At the transition-state theory on rev-vdW-DF2//r²SCAN+rVV10 (no better than guessing on published processes) level, the initial uptake of bis(cyclopentadienyl)dimethylhafnium with no inhibitor on bare Cu(111) versus β-Si3N4(0001) with 6.0 OH and 6.0 NH per nm² (precursor at 10 Pa) (remark: this method missed its lab check on sticking probabilities; first steps on ideal surfaces, not a film's selectivity; the limits are for a further step that takes 1 s or no time; the slab has a lower form; this approach missed its lab check on selectivity; uptake on Cu(111) may be too high) shows a lower bound on log10 of the Cu(111):hydroxylated Si3N4 uptake-rate ratio at 150 °C of -9.5, a lower bound on log10 of the Cu(111):hydroxylated Si3N4 uptake-rate ratio at 250 °C of -8.0, a lower bound on log10 of the Cu(111):hydroxylated Si3N4 uptake-rate ratio at 350 °C of -6.7, a log₁₀ of uptake rate on Cu(111) over hydroxylated Si3N4 (upper limit, 150 °C) of -3.9, a log₁₀ of uptake rate on Cu(111) over hydroxylated Si3N4 (upper limit, 250 °C) of -3.2 and a log₁₀ of uptake rate on Cu(111) over hydroxylated Si3N4 (upper limit, 350 °C) of -2.7.